Computed values

(110)-oriented CN3Nb2Ti2 surface [P4/mmm], film 6.5 angstroms in thickness by SOGGA -> computed band-gap energy 0.0 eV